At the DFT-r2SCAN level, trigonal Tl3ScAs2O8 in P-3m1 shows an energy separation between the two highest valence bands of 0.00 eV.